According to r²SCAN+rVV10, the reaction AsH3(g) → AsH2* + H* (dissociative adsorption; AsH2 goes to the Ga atom and H to the P atom) at two bonded surface atoms (bare Ga and bare P) on clean In0.5Ga0.5P(110) (1.36 nm² cell) (remark: one random arrangement of the alloy) has a zero-point correction to the activation barrier (from the adsorbed state) of -0.10 eV, a zero-point correction to the transition-state energy (relative to the separated reactants) of -0.04 eV, a zero-point correction to the adsorption energy before reaction of 0.06 eV and a zero-point correction to the reaction energy (from the separated reactants to the product) of 0.05 eV.
At the r²SCAN+rVV10 level, the band of the antisymmetric Si-H stretch of SiH3 bonded to Si (one mode per cell) at the reacting site after the step Si2H6(g) → Si2H5* + H* (at the two atoms of one dimer (bare Si and bare C)) on clean 2×1-reconstructed Si(001) surface (2.4 nm² surface cell) (remark: the product may have lower forms) shows a mean length of the stretching bonds of 1.485 Å and a Cartesian force constant between the bond's two atoms (along the bond) of 16.7 eV/Å².
At the PBEsol on r²SCAN geometries level, the I1-type BSF on (0001) in ZnO in P63mc (2% biaxial tensile strain in the plane) shows a step in an electron's potential energy across the fault (going towards the cation face) of -0.116 eV.
According to r2SCAN, an In atom (bonded to 6 O; 3.67 Å from the defect) at interstitial H (charge -1; as a hydroxyl; nearest metals Zn at 2.5 Å, In at 2.7 Å, In at 2.8 Å, Ga at 2.9 Å and Zn at 2.9 Å) in amorphous In-Ga-Zn oxide (In:Ga:Zn = 2:2:1) (remark: not checked against measurements; a learned potential made the glass; it may ionize in a larger cell; metals trap two of the electrons, and in HSE06 such forms are almost never as stable as charge +1; includes a lasting rearrangement of the glass; without the cell's charged background, about 0.2 eV higher per unit of positive charge; with the core hole its sign may differ) has an initial-state In 1s binding-energy shift (relative to its element's mean in the defect-free film) of 0.39 eV and an initial-state In 1s binding-energy shift (relative to the same atom without the defect) of 0.21 eV.
At the HSE06 on r²SCAN geometries level, an In atom (bonded to 6 O; 3.11 Å from the defect) at an O vacancy holding two H (charge +2; as one H on metal and a hydroxyl; the missing O was bonded to 2 In, 1 Ga and 1 Zn; nearest metals Ga at 1.8 Å, In at 2.2 Å, Zn at 2.5 Å, In at 2.5 Å and In at 3.6 Å) in a-InGaZnO (In:Ga:Zn = 2:3:1) (remark: such values missed their lab check, which had only other elements; a learned potential made the glass) shows a quadrupole coupling C_Q of ¹¹⁵In of 219 MHz.
At the r²SCAN+rVV10 level, TaF5 adsorbed on bare anatase TiO2(101) (coverage 0.86 per nm², intact) (remark: not checked against measurements; counts from the monomer, though the vapour can be largely dimers) shows an adsorption energy (negative if bound) of -2.28 eV.
According to ωB97M-V//ωB97X-D3(BJ), the gas-phase ion-pair formation e⁻ + GeH(OMe)2 → GeH(OMe)⁻ + OCH3⁺ (rearranged) + e⁻ (remark: not checked against measurements) has a thermochemical threshold energy at 0 K of 8.63 eV.
At the HSE06 level, Ni replacing Al (Ni_Al) in AlSb shows a distance from the Ni atom to its nearest neighbour, Sb (charge 0) of 2.56 Å, a displacement of the Ni atom from the lattice site (charge 0) of 0.13 Å, a distance from the Ni atom to its nearest neighbour, Sb (charge -1) of 2.56 Å, a displacement of the Ni atom from the lattice site (charge -1) of 0.11 Å, a distance from the Ni atom to its nearest neighbour, Sb (charge -2) of 2.52 Å and a displacement of the Ni atom from the lattice site (charge -2) of 0.04 Å.